First-principles data

[r²SCAN] Pb5Ge4Si7 (space group Pm): density of states within about 0.4 eV of the Fermi energy = 0.201 states/eV per atom
[HSE12] Cd₂Ga₂Sn₃ (space group P1̄), P-1 order with 50% unlike pairs: density of states within about 0.4 eV of the Fermi energy = 0.358 states/eV per atom
[TASK] Ca₄Co₃Ir₃Pb₂ (space group R3̄m), +1% biaxial strain in the (0001) plane: density of states within about 0.4 eV of the Fermi energy = 0.660 states/eV per atom, electron spin polarization in an energy window around E_F = -31.77 %, largest single-site spin moment (m_max) = 1.917 μB
[WC] BaSr₃Au₄Pb₄ (space group C2/m), on the lattice of BaSr3Au4Sn4: density of states within about 0.4 eV of the Fermi energy = 0.543 states/eV per atom
[AM05] IrPtRh4Ni2Al8 (space group Imm2), -4.5% uniaxial strain along [001]: density of states within about 0.4 eV of the Fermi energy = 0.371 states/eV per atom
[PBEsol+SOC] YB₂ (space group P6/mmm), on the lattice of NpB2: density of states within about 0.4 eV of the Fermi energy = 0.491 states/eV per atom
[GAM] Pt7Ge3Si (space group P-6m2): density of states within about 0.4 eV of the Fermi energy = 0.399 states/eV per atom
[OFR2] V5Ni (space group P63/mmc): density of states within about 0.4 eV of the Fermi energy = 1.158 states/eV per atom
[LDA] CuVO3 (space group Im-3), +1.6% biaxial strain in the (111) plane, other dimensions held: density of states within about 0.4 eV of the Fermi energy = 0.585 states/eV per atom
[PBEsol] Mg₃Cu₂Hg₂P₄ (space group P3̄m1): density of states within about 0.4 eV of the Fermi energy = 0.177 states/eV per atom
[HSE06] Zr3PdNi3P4 (space group Pm), on the lattice of Zr3PdNi3As4: density of states within about 0.4 eV of the Fermi energy = 0.172 states/eV per atom
[LAK] spinel MgTi₂O₄: density of states within about 0.4 eV of the Fermi energy = 0.600 states/eV per atom
[vdW-DF-C09] Ca₇Bi₃O₂ (space group I4/mmm), on the lattice of Sr7Bi3O2: density of states within about 0.4 eV of the Fermi energy = 0.515 states/eV per atom
[HSE06+D3(BJ)] Ag₈CuSn₃ (space group P3m1) (remark: doubtful): density of states within about 0.4 eV of the Fermi energy = 0.233 states/eV per atom
[HSE06+D3(BJ)] Hf₃TiSe₅Te₃ (space group P3m1): density of states within about 0.4 eV of the Fermi energy = 0.178 states/eV per atom
[HISS] Sc₃Ag₂Cu (space group P3̄m1): density of states within about 0.4 eV of the Fermi energy = 0.536 states/eV per atom